* tetragonal TaNbW2 [P4/mmm], (110)-oriented surface, slab thickness = 11.3 Å: r2SCAN E_vac − E_F 4.8 eV
* Y2ZnSn [P21/m], (010) surface, 6.3 Å film: r2SCAN E_vac − E_F 3.5 eV
* Ta3Mo, (100) film, about 9 Å thick ({110} on the underlying cubic axes), with Cr for the outermost Mo: PBEsol E_vac − E_F 4.7 eV
* ZrSeTe [P21/m], sheet, 1 layer: optB86b-vdW E_vac − E_F 5.1 eV
* orthorhombic Mg5VRh6 [Cmmm], (010)-oriented surface, slab thickness = 19.4 Å: N12 E_vac − E_F 3.7 eV
* tetragonal Ca4PdAg [P4/mcc], (110)-oriented surface, slab thickness = 10.4 Å: LDA E_vac − E_F 1.9 eV
* Ti3MoAl2 [P-3m1], (11-20) surface, 8.9 Å film: v2-sregTM E_vac − E_F 4.6 eV
* orthorhombic Au6Ag5In [Immm], (001)-oriented surface, slab thickness = 12.2 Å: HSE06 E_vac − E_F 4.4 eV
* tetragonal MnSi2 [I4/mmm], (001)-oriented surface, slab thickness = 11.0 Å: HSE06 (remark: doubtful) E_vac − E_F 4.6 eV
* monoclinic Ba3Ag2Sn2 [C2/m], (010)-oriented surface, slab thickness = 9.9 Å: r2SCAN E_vac − E_F 2.6 eV
* monoclinic MnAsSe4 [C2/m], atomically thin sheet, 2 monolayers: LDA E_vac − E_F 5.7 eV
* tetragonal AgZn2Ga [P4/mmm], (110)-oriented surface, slab thickness = 7.2 Å: HSE06 E_vac − E_F 4.4 eV